Simulation summary

When the etch step (*O)SiF3 + HF(g) + HF(g) → *OH + HF(g) + SiF4(g) (HF breaking the last Si-O back bond, with a second HF as the proton's relay; once the site has reacted with 2 HF) on α-SiO$_{2}$ (quartz) (10$\bar{1}$0) with 7.6 vicinal Si–OH per nm² (1.31 nm² slab model) is calculated with HSE06-D3(BJ)//r²SCAN+rVV10 with a ωB97M-V cluster correction (remark: not checked against measurements), the coadsorption energy E$_{coads}$ of both reactant molecules (negative = bound) is -1.09 eV, the net energy change from isolated reactants to isolated products is -0.18 eV, the ΔE$_{rxn}$ from isolated reactants to adsorbed products (before desorption) is -0.73 eV and the energy cost of releasing both volatile products from the surface into the gas phase is 0.56 eV.